GGA-PBE gives SnSiGe$_{2}$ (P3m1, No. 156) (-1.5% uniaxial deformation along [1$\bar{1}$00]) a strain-induced change in total energy of 1.747 meV per atom and a longitudinal stress in uniaxial tension (+) or compression (−) of -1.365 GPa. PET-OMAD-S (machine-learned potential) predicts that scandium indium oxide (ScInO$_{3}$) (R32, No. 155) (+0.8% uniaxial deformation along [11$\bar{2}$0]) has a strain-induced change in total energy of 0.452 meV per atom and a longitudinal stress in uniaxial tension (+) or compression (−) of 1.515 GPa. MACE-MPA-0 (machine-learned potential) predicts that cadmium iron telluride (CdFeTe$_{2}$) (P$\bar{4}$m2, No. 115) (+3% biaxial strain parallel to (001)) has a strain-induced change in total energy of 7.797 meV per atom and an average in-plane stress (σ$_{xx}$ + σ$_{yy}$)/2 (tensile > 0) of 1.299 GPa. MACE-MPA-0 (machine-learned potential) predicts that hafnium tin oxide (HfSnO$_{4}$) (Cmmm, No. 65) (-1% uniaxial deformation along [010]) has a strain-induced change in total energy of 1.398 meV per atom and a longitudinal stress in uniaxial tension (+) or compression (−) of -3.556 GPa. r²SCAN+D3(BJ) gives Hf$_{3}$SSe$_{5}$ (R3, No. 146) ((0001) plane strained biaxially by +1%, remaining dimensions unchanged) a strain-induced change in total energy of 2.217 meV per atom and an average in-plane stress (σ$_{xx}$ + σ$_{yy}$)/2 (tensile > 0) of 1.508 GPa. GGA-PBEsol gives NiPtGeSi (Pm, No. 6) (+1% biaxial strain parallel to (100)) (remark: doubtful) a strain-induced change in total energy of 2.085 meV per atom. GFN1-xTB (tight binding) predicts that Ga$_{6}$N$_{5}$P (Cm, No. 8) (+1.5% biaxial strain parallel to (001)) has a strain-induced change in total energy of 3.093 meV per atom and an average in-plane stress (σ$_{xx}$ + σ$_{yy}$)/2 (tensile > 0) of 2.238 GPa. PET-OMat-S (machine-learned potential) predicts that gallium-II (I$\bar{4}$3d, No. 220) (+0.8% uniaxial deformation along [111]) has a strain-induced change in total energy of -1.108 meV per atom and a longitudinal stress in uniaxial tension (+) or compression (−) of -1.239 GPa. PET-OMAD-S (machine-learned potential) predicts that cadmium zinc telluride (CdZnTe$_{2}$) (P3m1, No. 156) (+3% biaxial strain parallel to (0001)) has a strain-induced change in total energy of 12.89 meV per atom and an average in-plane stress (σ$_{xx}$ + σ$_{yy}$)/2 (tensile > 0) of 2.154 GPa. PET-OMAD-S (machine-learned potential) gives gallium aluminum oxide (GaAlO$_{3}$) (R3c, No. 161) (-0.75% biaxial strain parallel to (10$\bar{1}$0)) a strain-induced change in total energy of 1.309 meV per atom and an average in-plane stress (σ$_{xx}$ + σ$_{yy}$)/2 (tensile > 0) of -3.150 GPa. PET-OMat-S (machine-learned potential) gives B1 vanadium monocarbide (-1% biaxial strain parallel to (001)) a strain-induced change in total energy of 3.758 meV per atom and an average in-plane stress (σ$_{xx}$ + σ$_{yy}$)/2 (tensile > 0) of -6.741 GPa. PET-MAD-S 1.6 (machine-learned potential) predicts that ZrSi2O6 (C222) (+1.5% biaxial strain in the (010) plane) has a strain-induced change in total energy of 3.092 meV per atom and an average in-plane stress (σ$_{xx}$ + σ$_{yy}$)/2 (tensile > 0) of 1.986 GPa. SevenNet-l3i5+D3(BJ) (machine-learned potential) predicts that scandium lutetium oxide (ScLuO$_{3}$) (P3m1, No. 156) (+2.4% biaxial strain parallel to (0001)) has a strain-induced change in total energy of 11.92 meV per atom and an average in-plane stress (σ$_{xx}$ + σ$_{yy}$)/2 (tensile > 0) of 6.592 GPa. GGA-PBE gives zirconium titanium oxide (ZrTi$_{3}$O$_{8}$) (P1, No. 1) (+0.5% biaxial strain parallel to (001)) a strain-induced change in total energy of 0.321 meV per atom and an average in-plane stress (σ$_{xx}$ + σ$_{yy}$)/2 (tensile > 0) of 1.015 GPa. GFN1-xTB (tight binding) gives a two-dimensional (2D) nanosheet of molybdenum disulphide (MoS$_{2}$) (strained -2% along both in-plane axes) a strain-induced change in total energy of 9.101 meV per atom and an average in-plane stress (tensile positive) of -2.225 N/m. WC predicts that a two-dimensional (2D) nanosheet of hafnium niobium selenide (HfNbSe$_{4}$) (in-plane uniaxial ε = +0.5%, ⊥ shortest lattice translation) has a strain-induced change in total energy of 0.217 meV per atom and a uniaxial stress as force per unit width (positive for tension) of 0.369 N/m. rigid-ion Morse (force field) predicts that calcium manganese oxide (Ca$_{3}$MnO$_{4}$) (C2/m, No. 12) ((010) plane strained biaxially by +1%, remaining dimensions unchanged) has a strain-induced change in total energy of 2.207 meV per atom and an average in-plane stress (σ$_{xx}$ + σ$_{yy}$)/2 (tensile > 0) of 2.664 GPa. PET-MAD-S 1.6 (machine-learned potential) predicts that příbramite (copper antimony diselenide) ((010) plane strained biaxially by +2.4%, remaining dimensions unchanged) has a strain-induced change in total energy of 6.636 meV per atom and an average in-plane stress (σ$_{xx}$ + σ$_{yy}$)/2 (tensile > 0) of 1.708 GPa. PBE+D3 gives Au2BrI (Amm2) (-2% biaxial strain in the (010) plane) (remark: doubtful: it includes the strain energy of another functional's geometry) a strain-induced change in total energy of 9.374 meV per atom. MACE-MPA-0 (machine-learned potential) predicts that a sheet of Ta2PdSe6 (-1.6% uniaxial strain in its plane, at right angles to a shortest lattice vector) has a strain-induced change in total energy of 2.367 meV per atom and a uniaxial stress as force per unit width (positive for tension) of -1.335 N/m. r²SCAN predicts that Ge$_{5}$SnN$_{8}$ (Pm, No. 6) (-0.5% biaxial strain parallel to (100)) has a strain-induced change in total energy of 0.618 meV per atom and an average in-plane stress (σ$_{xx}$ + σ$_{yy}$)/2 (tensile > 0) of -1.547 GPa. GFN1-xTB (tight binding) gives Ni$_{8}$GeSi$_{7}$ (Pm, No. 6) (+2% biaxial strain parallel to (100)) (remark: doubtful: it relaxed to a cell whose proportions differ from the given one's by over 8%) a strain-induced change in total energy of 3.101 meV per atom and an average in-plane stress (σ$_{xx}$ + σ$_{yy}$)/2 (tensile > 0) of 2.083 GPa. GFN1-xTB (tight binding) gives CoNiSi4 (R-3m) (+3% biaxial strain in the (10-10) plane) a strain-induced change in total energy of 10.38 meV per atom and an average in-plane stress (σ$_{xx}$ + σ$_{yy}$)/2 (tensile > 0) of 3.525 GPa. PBE+D3(BJ) gives Cu2CdSnO4 (C2/m) (-2% biaxial strain in the (001) plane) a strain-induced change in total energy of 7.330 meV per atom and an average in-plane stress (σ$_{xx}$ + σ$_{yy}$)/2 (tensile > 0) of -4.037 GPa.